First-principles data

Within B2GP-PLYP-D3(BJ)//ωB97X-D3(BJ), gaseous Mo(CO)3 (name: tricarbonylmolybdenum) (remark: not checked against measurements) is found to have a vertical electron affinity of 1.24 eV, an adiabatic electron affinity (AEA) of 1.33 eV and a vertical photodetachment energy of the anion of 1.32 eV.

Within ωB97M-V//ωB97X-D3(BJ), gaseous MnBr(CO) (name: bromo(carbonyl)manganese) (remark: not checked against measurements; spin-contaminated) is found to have a vertical electron affinity of 1.22 eV.

Within B2GP-PLYP-D3(BJ)//ωB97X-D3(BJ), gaseous CoCl(CO) (name: carbonylchlorocobalt) (remark: not checked against measurements; the double hybrid and the other functionals disagree) is found to have a vertical electron affinity of 0.76 eV.

gaseous n-C3F7I (name: heptafluoro-1-iodopropane) was studied in PBE0-D3(BJ)//ωB97X-D3(BJ) (remark: not checked against measurements), where its vertical electron affinity equals 0.23 eV, its adiabatic electron affinity (AEA) equals 1.54 eV and its vertical photodetachment energy of the anion equals 2.90 eV.